DFT results

[MoO<sub>3</sub>(C<sub>6</sub>H<sub>5</sub>O<sub>3</sub>)(H<sub>2</sub>O)]- in aqueous media (distorted octahedral, singlet, ligand bound by 1 carbonyl O and 1 phenolic O; ligand, in any protonation state: maltolate) was studied in ωB97M-V/SMD//B3LYP-D4 with no outer waters, where its Wiberg bond order from molybdenum to the ligand's phenolic O equals 0.39, its Wiberg bond order between Mo and the ligand's carbonyl O equals 0.26, its lowest Mo–oxo Wiberg bond index equals 1.47, its largest Wiberg bond order between Mo and an oxo ligand equals 1.52 and its Mo–O(H2O) WBI equals 0.13.